Calculated properties

1. Rh_2/θ-TaN(0001):NH (1 ML, on the next N sites), lowest-energy 2D structure, lying flat: DFT (PBEsol) (remark: an idealized termination; the flat form isn't level) total Bader charge of the cluster 0.26 e, energy to detach the cluster from the support with its shape held frozen (positive if bound) 2.57 eV